Simulation summary

formula; space group; system; theory; remark; result; lab value
Al₃AgAs₂Te₂; No. 115; -; r2SCAN meta-GGA; -; hole mass (harmonic mean over directions) 0.657 m_e; -
K₂Fr₂Br₃Cl; No. 6; -; GGA-PBEsol; -; mean electron effective mass 0.35 electron masses; -
P₂S₃; No. 62; -; r2SCAN+D3(BJ); -; formation energy -0.11 eV per atom; P2S3 (phase not stated): formation enthalpy -19.2 kcal/mol (298 K)
LiBiTi2O6; P4mm; -; r2SCAN+D3(BJ)-ATM; -; static dielectric constant 36.8; -
In₃Rh₂; No. 164; uniaxial strain ε = -1.6% along [0001]; DFT-LDA; -; volume 18.3 Å³ per atom; -
K3RbBeP2; R3m; -; r2SCAN+D3(BJ)-ATM; -; volume 32.4 Å³ per atom; -
Hf₃Si; No. 221; -; AM05; -; volume 18.8 Å³ per atom; -
Al₂MgSe₄; No. 121; -1.5% biaxial strain parallel to (001); r2SCAN meta-GGA; -; strain normal to the (001) plane 1.407 %; -
TaCu₃S₂Te₂; No. 35; uniaxial strain ε = +3% along [010]; GGA-PBEsol; without LO-TO splitting; highest zone-center phonon frequency 404 cm⁻¹; -
NbNi6Ga; P4/mmm; -; r2SCAN meta-GGA; -; volume 11.5 Å³ per atom; -
PtYSb; No. 216; -; r2SCAN meta-GGA; -; mean electron effective mass 0.05 electron masses; -
HfO₂; No. 62; -; GGA-PBEsol; -; "lowest optical phonon at the zone centre (negative if imaginary) 50.51 cm⁻¹; mean lattice thermal conductivity at 300 K 14.75 W/(m K); mean lattice thermal conductivity at 300 K with a single isotope of each element 14.81 W/(m K)"; HfO2 (phase not stated): thermal conductivity 1.14 W/(m K) (298 to 698 K)